Simulation summary

Calculations on the point defect In_P in InP (net spin 1 μB at charge -1 and 0 μB at charge -2) with HISS (remark: this method missed its lab check) yield a transition level ε(-1/-2) measured from the VBM of 1.47 eV and a transition level ε(-1/-2) measured down from the CBM of 0.26 eV. With DD-RSH-CAM, we obtain for the point defect Mg_Pb in orthorhombic PbZrO3 (on the 4g site with 4 O neighbours at a mean 2.50 Å) (remark: the carriers may be the host's own) a transition level ε(+2/0) measured from the VBM of 0.72 eV and a transition level ε(0/-2) measured down from the CBM of 0.67 eV. Calculations on S on Si's site next to Se on Si's site in diamond cubic Si (Fd-3m) (in its lowest form at each charge) with hybrid DFT (HSE06) yield a transition level ε(+1/0) measured from the VBM of 1.02 eV, a pressure derivative of the (+1/0) level position above the valence-band maximum of -11 meV/GPa and a pressure derivative of the (+1/0) level depth below the conduction-band minimum of -7 meV/GPa. With DD-r2SCAN, we obtain for the point defect W_Hf in o-HfO2 (Pca2_1, no. 29) (net spin 1 μB at charge -3 and 0 μB at charge -4) a transition level ε(-3/-4) measured from the VBM of 5.98 eV and a transition level ε(-3/-4) measured down from the CBM of 0.89 eV. Calculations on N on O's site in amorphous In-Ga oxide (In:Ga = 1:5) (mean over 6 sites with 1 In + 2 Ga around the replaced O) with hybrid DFT (HSE06) (remark: a learned potential made the glass; not checked against measurements, and a related check on crystals missed) yield a transition level ε(+1/-1) measured from the VBM of 1.84 eV. With hybrid DFT (HSE06), we obtain for the As_Si-Cl_C associate in 4H-SiC (on the hexagonal site of Si and the quasi-cubic site of C, net spin 0 μB at charge +2 and 1 μB at charge +1, in a metastable form at charge +1) a transition level ε(+2/+1) measured from the VBM of 2.40 eV and a transition level ε(+2/+1) measured down from the CBM of 0.74 eV. Calculations on the v_Al-v_N associate in AlN (net spin 1 μB at charge +1 and 0 μB at charge 0, in a metastable form at charge 0) with hybrid DFT (HSE06) yield a transition level ε(+1/0) measured from the VBM of 1.72 eV and a transition level ε(+1/0) measured down from the CBM of 3.88 eV. With DFT (r2SCAN), we obtain for an extra Sn atom in amorphous SiOCN with 11% H (mean over cells' lowest sites) (remark: not checked against measurements; the glass is a bond-switching model) a transition level ε(+2/0) measured from the VBM of 1.32 eV. With DD-RSH-CAM, we obtain for the point defect Ir_Al in cubic GaAl3P4 (P-43m, no. 215) (an ordered alloy) (remark: spin-orbit coupling matters here, and is left out; less sure for a partly filled d or f shell) a transition level ε(+2/+1) measured from the VBM of 0.40 eV, a transition level ε(+2/+1) measured down from the CBM of 2.06 eV, a transition level ε(+1/0) measured from the VBM of 0.98 eV, a transition level ε(+1/0) measured down from the CBM of 1.48 eV, a transition level ε(0/-1) measured from the VBM of 1.57 eV and a transition level ε(0/-1) measured down from the CBM of 0.89 eV. With G0W0 from r2SCAN + r2SCAN+rVV10 relaxation energies, we obtain for the point defect Se_O in molybdite (MoO3) (on the 4c site with 1 Mo neighbours at a mean 1.67 Å) (remark: the host's gap is unsure; not converged with the cell's size; not checked against measurements) a transition level ε(+4/+2) measured from the VBM of 1.56 eV and a transition level ε(+2/0) measured from the VBM of 1.99 eV. Calculations on a vacancy of O next to interstitial H in alpha-quartz SiO2 (P3221) (net spin 1 μB at charge 0 and 0 μB at charge -1, in a metastable form at charge 0) with hybrid DFT (HSE06) (remark: one charge is never the lowest (negative U)) yield a transition level ε(0/-1) measured from the VBM of 5.14 eV and a transition level ε(0/-1) measured down from the CBM of 2.68 eV. With r2SCAN+rVV10 with spin–orbit coupling, we obtain for a vacancy of Mo beside O on Te's site in free-standing monolayer 2H-MoTe2 (remark: such values missed their lab check) a transition level ε(+1/0) measured from the VBM of -0.10 eV, a transition level ε(+1/0) measured down from the CBM of 1.13 eV, an absolute (+1/0) transition level (vacuum level = 0) of -5.04 eV, a transition level ε(0/-1) measured from the VBM of 0.56 eV, a transition level ε(0/-1) measured down from the CBM of 0.47 eV and an absolute (0/-1) transition level (vacuum level = 0) of -4.38 eV. Calculations on the point defect Pd_Si in hafnon (HfSiO4) with DD-RSH-CAM (remark: less sure for a partly filled d or f shell) yield a transition level ε(-2/-3) measured from the VBM of 6.16 eV, a transition level ε(-2/-3) measured down from the CBM of 2.74 eV, a transition level ε(-3/-4) measured from the VBM of 7.58 eV and a transition level ε(-3/-4) measured down from the CBM of 1.31 eV. Calculations on the point defect Tc_Al in corundum (Al2O3) (net spin 1 μB at charge -1 and 0 μB at charge -2) with DFT (r2SCAN) (remark: this method missed its lab check) yield a transition level ε(-1/-2) measured from the VBM of 6.07 eV and a transition level ε(-1/-2) measured down from the CBM of 1.08 eV. Calculations on Ru on Ti's site in tetragonal SrTiO3 (I4/mcm) (net spin 2 μB at charge 0 and 1 μB at charge -1) with HISS (remark: depends on the cell's size; may include a distortion of the host itself; this method missed its lab check) yield a transition level ε(0/-1) measured from the VBM of 2.73 eV and a transition level ε(0/-1) measured down from the CBM of 1.33 eV. Calculations on the point defect Cl_O in orthorhombic MgZnO2 (Pmc2_1, no. 26) (an ordered alloy, on the 2a site with 2 Mg + 2 Zn neighbours at a mean 1.98 Å) with r2SCAN with HSE06 band edges + a hydrogenic model with r2SCAN's band mass (remark: the host's gap may be too narrow; this method missed its lab check) yield a transition level ε(+1/0) measured from the VBM of 3.78 eV and a transition level ε(+1/0) measured down from the CBM of 0.08 eV.